wurtzite AlN in P63mc, Fe on Al's site, charge +1, spin 2, about C3v symmetry
functional: DD-PBE0 on HSE06 geometries
net spin on all the Al atoms: 0.12 electrons
net spin on all the Fe atoms: 3.67 electrons
net spin on all the N atoms: 0.21 electrons